First-principles data

Calculations on Li₁₂ReMoN₈ (P4̄m2, no. 115) with PET-OMat-S (machine-learned potential) yield an elastic constant C44 of 62.81 GPa, a Poisson's ratio (Hill average) of 0.161, a longitudinal speed of sound in a polycrystal of 6.823 km/s, a transverse speed of sound in a polycrystal of 4.336 km/s and an elastic Debye temperature of 660.9 K.

With DFT (PBEsol), we obtain for Al₂PAs (R3m, no. 160) a density of 3.063 g/cm³, a mean distance to the nearest neighbour of 2.398 Å, a lattice constant a of 3.942 Å, a lattice constant c of 38.63 Å and a mean distance from the Al site to its 4 nearest neighbours of 2.415 Å.

With r²SCAN+rVV10, we obtain for MoReS4 (P-6m2) a density of states within about 0.2 eV of the Fermi level of 0.547 states/eV per atom.

Calculations on HfCoNiSi2 (I-4m2) (+1.2% biaxial strain in the (110) plane) with DFT (PBEsol) yield a lattice constant a of 3.701 Å, a lattice constant c of 9.769 Å, a density of 8.745 g/cm³, a mean distance to the nearest neighbour of 2.368 Å, a shortest distance from Si to its first shell of neighbours of 2.251 Å and a longest distance from Si to its first shell of neighbours of 2.322 Å.

Calculations on Sn2Ge3SiN8 (Cm) (+1% biaxial strain in the (001) plane) with PET-OMAD-S (machine-learned potential) yield an energy relative to the unstrained cell of 3.233 meV/atom and a mean in-plane stress, positive in tension of 4.615 GPa.

With DFT-LDA, we obtain for ZrPbS (P4/nmm) (at 1 GPa) (remark: doubtful) a density of states at the Fermi level of 0.379 states/eV per atom.

With DFT (PBE), we obtain for gamma-tellurium(IV) oxide (P2₁2₁2₁, no. 19) (biaxially strained by -0.75% in the (001) plane) a longest distance from O to its first shell of neighbours of 2.101 Å and a strain normal to the (001) plane of 0.390 %.

With PET-OMat-S (machine-learned potential), we obtain for Au3PdCu4Sn4 (Amm2) (-0.75% uniaxial strain along [100]) a volume of 18.3 Å³ per atom.